First-principles data

CoF2 (110) [P42/mnm], F termination above Co2F2, from the bulk band edges | r2SCAN+U | electron affinity χ: 3.73 eV
KNbS2 (10-10) [P63/mmc], half a plane of KNb termination above S, from the bulk band edges | DFT (r2SCAN) | electron affinity χ: 1.60 eV
Ruddlesden-Popper Rb2CdCl4 (110), half a plane of Cl termination above Rb2CdCl2, from the bulk band edges | hybrid DFT (HSE06) | electron affinity χ: 3.43 eV
Cu2ZnSnSe2S2 (100) [Fmm2], ZnSnSe2 termination above Cu2S2, from the bulk band edges | DFT (r2SCAN) | electron affinity χ: 5.21 eV
Ni-diopside (CaNiSi2O6), (110) slab, O (out of SiO2) termination above SiO (out of SiO2) and O, from the bulk band edges | r2SCAN+U | electron affinity χ: 3.27 eV
Ta2O5 [Pmmn], (010) surface, ending in O over TaO, from the bulk band edges | DFT (r2SCAN) | electron affinity χ: 4.33 eV; vs experimental value: Ta2O5 (phase not stated): electron affinity 3.3 eV
Li2TaNbO6 (11-20) [R3], O termination above O and O, from the bulk band edges | hybrid DFT (HSE06) | electron affinity χ: 4.04 eV
Mg3Nb6O11 (01-11) [P-3m1], Nb4O5 termination above Mg, from the bulk band edges | hybrid DFT (HSE06) | electron affinity χ: 2.95 eV
LaBi2O4I (102) [P4/mmm], O termination above O and LaBi2I, from the bulk band edges | DFT (r2SCAN) | electron affinity χ: 4.12 eV
Y2MnCrO6 (010) [P21/c], 2 O termination above Y, pattern: 1 of 2 that end so, from the bulk band edges | r2SCAN+U | electron affinity χ: 4.04 eV
InAl2N3 (110) [Cmc21], InAlN termination above N, from the bulk band edges | DFT (r2SCAN) | electron affinity χ: 3.09 eV
YOF [Pnma], (101) surface, ending in F (out of YF) over Y (out of YF) and O, from the bulk band edges | hybrid DFT (HSE06) | electron affinity χ: 0.06 eV
Rb2VO(P2O7) [P212121], (001) surface, ending in O over O and O, from the bulk band edges | hybrid DFT (HSE06) | electron affinity χ: 2.21 eV
Zn3Te2Se (010) [Cc], Zn termination above 2 Te, from the bulk band edges | hybrid DFT (HSE06) | electron affinity χ: 3.52 eV
β-CoSO4 (110), O termination above O, from the bulk band edges | hybrid DFT (HSE06) | electron affinity χ: 3.84 eV
Hg2CdZnS4 (110) [I-42m], S termination above 2 Hg, from the bulk band edges | hybrid DFT (HSE06) | electron affinity χ: 5.16 eV